Computed values

r2SCAN with half a core hole gives an O atom (neighbours Zn at 1.99 Å (which has 3 O), In at 2.13 Å (5 O), In at 2.25 Å (6 O), In at 2.41 Å (5 O); 2.51 Å from the defect) at an O vacancy (charge 0; the missing O was bonded to 2 In and 2 Zn; nearest metals Zn at 1.6 Å, Zn at 1.7 Å, In at 2.0 Å, In at 2.3 Å and Ga at 3.3 Å) in In-Ga-Zn oxide (amorphous, 5:1:3 metal atomic ratio) (broadening of 1 eV, energy axis shifted so the ZnO peak matches experiment) (remark: not checked against measurements; a learned potential made the glass; the structure isn't a minimum in HSE06) an O K-edge σ_abs at peak 1 of 2 of 0.85 Mb and an oxygen K-edge photoabsorption cross section at peak 2 of 2 of 1.12 Mb.
HSE06 on r2SCAN+rVV10 geometries gives a CuInP2Se6 monolayer isostructural with monolayer CuInP2S6 (ε_biaxial = +1%, nonpolar geometry using the polar state's lattice vectors) (remark: not checked against measurements) a relative energy (polar phase taken as zero) of 134.15 meV per 10-atom cell.
collision-limit rate theory on CCSD(T)//ωB97X-D3(BJ) gives the ligand-exchange pathway from NbH3F2 + BH3 to NbH4F + BH2F in the gas phase (remark: not checked against measurements; no saddle was found, and the real rate may be far lower; one step's saddle wasn't found in DFT; the pair may be trapped as a complex) an upper-bound log₁₀[k_∞(100 °C)/(cm³ molec⁻¹ s⁻¹)] of -19.9, an upper-bound log₁₀[k_∞(200 °C)/(cm³ molec⁻¹ s⁻¹)] of -17.4, an upper-bound log₁₀[k_∞(300 °C)/(cm³ molec⁻¹ s⁻¹)] of -15.7 and an upper-bound log₁₀[k_∞(400 °C)/(cm³ molec⁻¹ s⁻¹)] of -14.5.
HSE06+D3(BJ)//r2SCAN+rVV10 predicts that a 6-atom Al cluster on monolayer 1T-HfS2 (lowest form found, unreacted with the surface) (remark: the same calculation in r2SCAN+rVV10 missed its lab check; a larger cell may hold a lower, longer shape; the program warned about an electronic state) has a cluster binding energy per atom vs. separated adatoms on the surface (positive = bound) of 0.15 eV, an E_bind per atom, free-atom reference (positive = stable) of 2.55 eV and a splitting energy into 4-atom + 2-atom adsorbed clusters of 0.67 eV.
ωB97X-D3(BJ) predicts that the gas-phase reaction Hf(CH3O)3Cp + HOSiH2OSiH2OH → Hf(OSiH2OSiH2OH)(CH3O)3 + CpH (second reactant: a molecular model of a pair of neighbouring silanols; surface modeled: silica) (remark: the new group bends back onto the metal, which a surface may not allow) has a ΔS_rxn at 298 K and 1 bar of -28.2 J/(mol K).
rev-vdW-DF2 predicts that an ordered monolayer of the carboxylic acid C13H23F3O2 (R-COOH → RCOO* + H*, R = 12,12,12-trifluorododecyl, H* on a surface anion) on bare rutile TiO2(110) (3.49 molecules per nm², 2 per cell) (remark: this kind of calculation missed its lab check; sensitive to the slab's thickness) has a SAM thickness (uncoated surface's top atom to molecules' top atom, H atoms excluded) of 12.8 Å.
HSE06-D3(BJ)//r2SCAN+rVV10 predicts that the reaction Ga(NMe2)3* → Ga vacancy + Ga(NMe2)3(g) at a top Ga atom (originally bonded to 6 F) on GaF3(01-12) at its sixfold site (2.01 nm² cell) (remark: not checked against measurements; a state may be metastable) has an E_des(etch product) of 4.83 eV.
RPBE//r2SCAN+rVV10 gives the etch step (*Si)(*SiH)Si(OH)2 + HF(g) → (*SiH)SiF(OH)2 + *SiH (HF breaking the Si-Si back bond; once the site has reacted with 1 H2O) on H-terminated Si(110) (one H per surface Si atom) (1.25 nm² surface cell) (remark: not checked against measurements) an E_ads = E(surface + reactant) − E(surface) − E(reactant) of -0.28 eV and a product energy relative to the separated reactants of -2.00 eV.